Calculated properties

[B2GP-PLYP-D3(BJ)//ωB97X-D3(BJ)] unimolecular decomposition of WF5(NCO)(g) to WF4(NCO)(g) and F(g) (remark: not checked against measurements): BDE(0 K) = 4.88 eV
[PBE0-D3(BJ)] the gas-phase reaction In(NEtMe)3 + H2S → In(NEtMe)2(SH) + HNEtMe (remark: not checked against measurements): reaction enthalpy change, ΔH_rxn (298 K) = -89.8 kJ/mol, ΔS of reaction at T = 298 K and p = 1 bar = 43 J/(mol K)
[r²SCAN] amorphous InGaZnO_x (In/Ga/Zn molar ratio 1/1/2), O atom (bonded to 2 In, 1 Ga and 1 Zn; 3.28 Å from the defect) at interstitial H (charge -1; as H on metal; nearest metals Zn at 1.7 Å, In at 1.9 Å, Zn at 3.2 Å, Ga at 3.3 Å and Ga at 3.3 Å) (remark: not checked against measurements; a learned potential made the glass; usually not the lowest form at this charge; without the cell's charged background, about 0.2 eV higher per unit of positive charge; with the core hole its sign may differ): initial-state O 1s core-level shift (CLS) from the mean O binding energy in the defect-free film = 0.25 eV, initial-state ΔBE(O 1s) vs. the same atom without the defect = -0.01 eV
[r²SCAN] CuAu-I ordered InGaAs2, arsenic vacancy defect next to a hydrogen interstitial defect, atomically ordered alloy, global-minimum geometry for each charge state q (remark: not checked against measurements): lowest principal value of the force dipole tensor at defect charge q = 0 (positive when it dilates the crystal) = -13.3 eV, middle principal value of the elastic dipole tensor P_ij at q = 0 (positive = expands the crystal) = -2.6 eV, P_1 in the 0 charge state (elastic dipole principal values ordered P_1 ≥ P_2 ≥ P_3, positive for dilatation of the crystal) = 4.1 eV